DFT results

Formula & Space group & Case & Method & Remark & Result \\
\hline
Mg$_{3}$CuO$_{4}$ & Pm-3m & $\mathrm{Fe_{Mg}}$, 1 in 12 & GGA-PBEsol & doubtful: a missing or small moment may come from starting with too little spin, or none & net spin moment of the cell 4.658 μB \\
ZnSiN2 & R3m & Cu substituting for Zn, 1 in 7 & GGA-PBE & doubtful & net spin moment of the cell 1 μB; largest spin moment on one atom 0.330 μB \\
goethite (HFeO$_{2}$) & Pnma & $\mathrm{Vac_{Fe}}^{0}$, 32-atom cell & GGA-PBE & - & net spin moment of the cell 3.973 μB; largest spin moment on one atom 3.655 μB \\
ordered WS$_{1.5}$Se$_{0.5}$ & P3m1 & $\mathrm{Vac_{W}}^{0}$ (site 2 of 4), 36-atom cell & PBE+D3(BJ) & - & net spin moment of the cell 0.092 μB; largest spin moment on one atom 0.015 μB \\
AlSc$_{2}$N$_{3}$ & Immm & $\mathrm{C_{N}}$ (site 2 of 2), 16.7% C & AM05 & doubtful & net spin moment of the cell 0.014 μB; largest spin moment on one atom 0.007 μB \\
AlB$_{5}$N$_{6}$ & P31m & $\mathrm{Vac_{N}}^{0}$ (site 1 of 3), 36-atom cell & GGA-PBE & - & net spin moment of the cell 1 μB; largest spin moment on one atom 0.118 μB \\
β-antimony tetroxide & - & $\mathrm{Ge_{Sb}}$ (4-fold site), 1 in 12 & GGA-PBE & - & net spin moment of the cell 1 μB; largest spin moment on one atom 0.648 μB \\
NaCl-type strontium oxide & - & $\mathrm{Ag_{Sr}}$, 25% Ag & TASK & doubtful & net spin moment of the cell 0.166 μB; largest spin moment on one atom 0.049 μB \\